Formula	Space group	System	Method	Remark	Result
TiNbMoCo	F-43m	-	HSE	-	bulk elastic modulus 179 GPa
Mo3S3Se2Te	P3m1	-	DFT-LDA	-	volume 18.9 A^3/atom
InAl2GaBAs5	Cm	+3% biaxial (001) strain at constant perpendicular cell length	GGA-PBEsol	-	energy difference ΔE with respect to the unstrained lattice 19.32 meV per atom; avg. in-plane stress (+ = tension) 4.476 GPa
NaO3	P21	uniaxially strained by +0.5% along [001]	HSE	doubtful: it relaxed to a cell whose proportions differ from the given one's by over 8%	DOS within ~0.2 eV of EF 0.510 states/eV per atom; energy difference ΔE with respect to the unstrained lattice 0.048 meV per atom; σ (uniaxial, tension positive) 0.151 GPa
Ge3Si7	R3m	-	HSE	-	formation enthalpy 0.01 eV per atom
Cu2ZnGeS3Te	Cm	-	r²SCAN	-	theoretical band gap Eg 0.44 eV
Mo2WSe6	Cm	at 1.5 GPa	PET-OMat-S+D3(BJ) (machine-learned potential)	without LO-TO splitting	ω_max(Γ) 337 cm⁻¹
HfSeH2	R-3m	-	r2SCAN+D3(BJ)	-	unit-cell parameter a 3.477 Å; cell parameter along the c axis 29.10 Å; theoretical density 8.482 g/cc; avg. NN distance rNN 2.188 Å
Ca2Os2Ge2C	C2/m	in the unit cell of Ca2Fe2Ge2C	r²SCAN	-	DOS within ~0.2 eV of EF 0.320 states/eV per atom
K2CaCl4	C2/m	biaxially strained by +1% in the (010) plane	GGA-PBEsol	-	static dielectric constant ε0 6.6
W2TiSiC4	P3m1	+1% biaxial strain in the (0001) plane	r²SCAN	-	unit-cell parameter a 3.235 Å; cell parameter along the c axis 10.91 Å; theoretical density 8.258 g/cc; avg. NN distance rNN 1.960 Å; shortest W nearest-neighbour distance 1.966 Å; longest W–neighbour distance in the first coordination sphere 2.063 Å
K2TlInCl8	I-4	at a pressure of 1 GPa	PET-OMAD-S (machine-learned potential)	-	volume 28.0 A^3/atom